InTe2 (space group P-3m1) was studied in MS-B86bl (remark: doubtful: it includes the strain energy of another functional's geometry), where its ΔE relative to Cmcm equals 40.88 meV atom⁻¹. Within LDA, CuAl (space group P-6m2) (remark: doubtful: it includes the strain energy of another functional's geometry) is found to have a ΔE relative to Cmcm of 174.8 meV atom⁻¹. Within SCAN, cubic LuCo (space group Pm3̄m, cubic) (remark: doubtful: it includes the strain energy of another functional's geometry) is found to have a ΔE relative to Cmcm of -144.2 meV atom⁻¹. Within MS1, LaRuC2 (space group Amm2) (remark: doubtful: it includes the strain energy of another functional's geometry) is found to have a ΔE relative to Cmcm of 49.78 meV atom⁻¹. rhombohedral CeNi (space group R3̄m, rhombohedral) was studied in RPA@r²SCAN (remark: doubtful: it includes the strain energy of another functional's geometry), where its ΔE relative to Cmcm equals 325.0 meV atom⁻¹. orthorhombic BrI (space group Cmcm, orthorhombic) (relaxed from Cmc2_1) was studied in rev-vdW-DF2, where its ΔE relative to Cmcm equals -0.09 meV atom⁻¹. Within RPA@r²SCAN, orthorhombic NTe (space group Cmcm, orthorhombic) (initial structure: P21/c) is found to have a ΔE relative to Cmcm of 0.57 meV atom⁻¹. orthorhombic LaBi₂ (space group Cmmm, orthorhombic) was studied in r2SCAN (remark: doubtful: it includes the strain energy of another functional's geometry), where its ΔE relative to Cmcm equals 8.61 meV atom⁻¹. Within WC, rhombohedral IrSn (space group R3̄m, rhombohedral) (remark: doubtful: it includes the strain energy of another functional's geometry) is found to have a ΔE relative to Cmcm of 301.1 meV atom⁻¹. orthorhombic NbIr₂Co (space group Ama2, orthorhombic) was studied in LDA (remark: doubtful: it includes the strain energy of another functional's geometry), where its ΔE relative to Cmcm equals 24.70 meV atom⁻¹. rhombohedral CeGa (space group R3̄m, rhombohedral) was studied in r²SCAN+SOC (remark: doubtful: it includes the strain energy of another functional's geometry), where its ΔE relative to Cmcm equals 324.6 meV atom⁻¹. Within sX-LDA, hexagonal ScSi₂ (space group P6/mmm, hexagonal) (remark: doubtful: it includes the strain energy of another functional's geometry) is found to have a ΔE relative to Cmcm of 167.9 meV atom⁻¹. matlockite-type PbFBr was studied in LAK (remark: doubtful: it includes the strain energy of another functional's geometry), where its ΔE relative to Cmcm equals -54.20 meV atom⁻¹. O (space group Cmcm) (started as P-1) was studied in LDA, where its ΔE relative to Cmcm equals -0.01 meV atom⁻¹. BaIrGa2 (space group P63/mmc) was studied in LDA (remark: doubtful: it includes the strain energy of another functional's geometry), where its ΔE relative to Cmcm equals 28.83 meV atom⁻¹. Within SCAN, hexagonal YGe (space group P6₃/mmc, hexagonal) (starting from the wurtzite structure) (remark: doubtful: it includes the strain energy of another functional's geometry) is found to have a ΔE relative to Cmcm of 615.0 meV atom⁻¹. Hf2FeSi (space group I-4m2) was studied in HSE06 (remark: doubtful: the cells may be in different spin or electronic states, so their differences needn't come from the stated change), where its ΔE relative to Cmcm equals 240.0 meV atom⁻¹. Within PBEsol, CaZn (space group P4/mmm) (remark: doubtful) is found to have a ΔE relative to Cmcm of 15.22 meV atom⁻¹. rhombohedral PuPt (space group R3̄m, rhombohedral) was studied in HSE06 (remark: not the ground state; doubtful: it includes the strain energy of another functional's geometry), where its ΔE relative to Cmcm equals 1005 meV atom⁻¹. Within PBEsol+D3, orthorhombic Cs₃H₂F (space group Immm, orthorhombic) is found to have a ΔE relative to Cmcm of -0.11 meV atom⁻¹. Within rSCAN, B2 YPd (remark: doubtful: it includes the strain energy of another functional's geometry) is found to have a ΔE relative to Cmcm of 42.62 meV atom⁻¹. cubic NaHg (space group Pm3̄m, cubic) was studied in rSCAN (remark: doubtful: it includes the strain energy of another functional's geometry), where its ΔE relative to Cmcm equals 8.91 meV atom⁻¹.